tetragonal ordered BeSe0.25Te0.75 (space group P-4m2) / r2SCAN / mean atomic volume: 21.3 Å^3/atom